Computed values

* intermetallic NiAg2Cu4 (space group I4mm), (100) face, d_slab = 4.1 Å: r2SCAN+rVV10 magnetic moment per atom 0.10 Bohr magnetons per atom
* Sr2InReO6 (space group P21/c), (010) surface, 8.6 Å film: DFT-r2SCAN magnetic moment per atom 0.20 Bohr magnetons per atom
* Os2AlInO8 (osmium aluminum indium oxide) (space group P-1): SCAN+rVV10 magnetic moment per atom 0.17 Bohr magnetons per atom
* Rh4NiSi2 (space group R-3m), (0001) surface, 13.1 Å film: DFT-r2SCAN magnetic moment per atom 0.21 Bohr magnetons per atom
* intermetallic Co4Ni (space group I4/m): DFT-r2SCAN magnetic moment per atom 1.57 Bohr magnetons per atom
* intermetallic NiPt (space group I41/amd), (001) face, d_slab = 7.6 Å: DFT-PBEsol magnetic moment per atom 0.49 Bohr magnetons per atom
* CrGe2F6 (space group P-1): HISS magnetic moment per atom 0.44 Bohr magnetons per atom
* SrMn2C2 (strontium manganese carbide) (space group I4/mmm), (100) face, d_slab = 3.5 Å: optB88-vdW magnetic moment per atom 0.45 Bohr magnetons per atom